Computed values

Crystal  Space group  Functional  Volume dependence of the magnetic moment, ∂ln m/∂ln V  Bulk modulus of elasticity [GPa]
GaV4N2S  P-6m2  r2SCAN  2.63  143